Simulation summary

Compound	Functional	Result
O2 on O(3/4 ML)/Rh(1 ML)/Ir(111)	the mean of r2SCAN and BEEF-vdW	O2 dissociation barrier height 1.17 eV; O2 adsorption energy (dissociative) -1.56 eV; work function of the surface before the arrival of O2 6.73 eV
O2 interacting with the Ru(0001) slab carrying 3/4 ML of chemisorbed oxygen	r2SCAN (VASP, free layers: 2, k points: 12, layers: 4)	O2 dissociation barrier height 0.32 eV; O2 adsorption energy (dissociative) -3.05 eV; work function of the surface before the arrival of O2 6.42 eV
O2 on 1/4 ML O/Pt(111) under +2% lattice strain	r2SCAN (VASP, free layers: 2, k points: 12, layers: 4, spin orbit: False)	O2 dissociation barrier height 0.43 eV; O2 adsorption energy (dissociative) -1.59 eV; work function of the surface before the arrival of O2 5.84 eV
O2 on Rh(111) at -2% strain, with oxygen at 1/4 ML	the mean of r2SCAN and BEEF-vdW	O2 dissociation barrier height 0.00 eV; O2 adsorption energy (dissociative) -2.48 eV; work function of the surface before the arrival of O2 5.95 eV
O2 on Mo(110) with 3/8 ML of preadsorbed O next to the pair	BEEF-vdW (VASP)	O2 dissociation barrier height 0.00 eV; O2 adsorption energy (dissociative) -6.61 eV; work function of the surface before the arrival of O2 5.38 eV
O2 on a monolayer of Co on Cu(111), with oxygen at 3/8 ML, away from the pair	the mean of r2SCAN and BEEF-vdW	O2 dissociation barrier height 0.00 eV; O2 adsorption energy (dissociative) -3.43 eV; work function of the surface before the arrival of O2 6.07 eV
O2 interacting with the Ir(111) slab carrying 1/4 ML of chemisorbed oxygen	the mean of r2SCAN and BEEF-vdW	O2 dissociation barrier height 0.00 eV; O2 adsorption energy (dissociative) -2.33 eV; work function of the surface before the arrival of O2 5.84 eV
O2 interacting with the Hf(0001) slab carrying 1/2 ML of chemisorbed oxygen	the mean of r2SCAN and BEEF-vdW	O2 dissociation barrier height 0.00 eV; O2 adsorption energy (dissociative) -11.06 eV; work function of the surface before the arrival of O2 4.23 eV
O2 on Al(111), with oxygen at 3/8 ML, beside the pair	the mean of r2SCAN and BEEF-vdW	O2 dissociation barrier height 0.00 eV; O2 adsorption energy (dissociative) -10.13 eV; work function of the surface before the arrival of O2 4.12 eV
O2 on O-precovered Nb(110) (θO = 3/8 ML, O away from the pair)	HSE06 (VASP)	O2 dissociation barrier height 0.03 eV; O2 adsorption energy (dissociative) -9.71 eV; work function of the surface before the arrival of O2 4.52 eV
O2/Co(0001) (clean surface)	the mean of r2SCAN and BEEF-vdW	O2 dissociation barrier height 0.00 eV; O2 adsorption energy (dissociative) -4.85 eV; work function of the surface before the arrival of O2 5.04 eV
O2 on a monolayer of Pt on Ir(111), with oxygen at 3/8 ML, away from the pair	HSE06 (our DFT code)	O2 dissociation barrier height 1.08 eV; O2 adsorption energy (dissociative) 0.72 eV; work function of the surface before the arrival of O2 6.43 eV
O2 on a monolayer of Ru on Tc(0001), with oxygen at 3/4 ML	the mean of r2SCAN and BEEF-vdW	O2 dissociation barrier height 0.32 eV; O2 adsorption energy (dissociative) -3.43 eV; work function of the surface before the arrival of O2 6.42 eV
O2 on Re(0001), with oxygen at 1/4 ML	r2SCAN (VASP)	O2 dissociation barrier height 0.00 eV; O2 adsorption energy (dissociative) -7.18 eV
O2 on O(3/4 ML)/Mo(1 ML)/W(110)	the mean of r2SCAN and BEEF-vdW	O2 dissociation barrier height 0.00 eV; O2 adsorption energy (dissociative) -6.83 eV; work function of the surface before the arrival of O2 6.04 eV
O2 on a monolayer of Rh on Pt(111), bare	the mean of r2SCAN and BEEF-vdW	O2 dissociation barrier height 0.00 eV; O2 adsorption energy (dissociative) -4.70 eV; work function of the surface before the arrival of O2 5.24 eV